formula, symmetry, theory, remark, alloy formation enthalpy from the R3m parent compounds KLaSSe and KLaSTe [meV/atom]
monoclinic K3La3S3TeSe2, Cm, PBEsol+D3(BJ), doubtful: it includes the strain energy of another functional's geometry, 4.580